subsurface hydrogen occupying an interstitial position in Mo(100) (least strongly bound atom of the H adlayer (15.1 nm⁻², 12 per cell), lowest-energy site at a depth of up to 2.15 Å, other adatoms remaining on the surface) was studied in r²SCAN+rVV10 on rescaled rev-vdW-DF2 geometries (remark: the same calculation in rev-vdW-DF2 missed its lab check on pure metals), where its energy with respect to surface-adsorbed H equals 1.00 eV. Within r²SCAN+rVV10 on rescaled rev-vdW-DF2 geometries, hydrogen interstitial in the subsurface region of PtSi(011) (Si-terminated) (b shortest, c longest (b < a < c), H layer of 10.1 nm⁻², 8 per cell, least tightly bound atom in the most stable site at depth ≤ 2.37 Å, with the others still on the surface) (remark: the same calculation in rev-vdW-DF2 missed its lab check on pure metals; reference state: metastable, as a structure with two adatoms bonded lies lower) is found to have an energy with respect to surface-adsorbed H of 1.18 eV.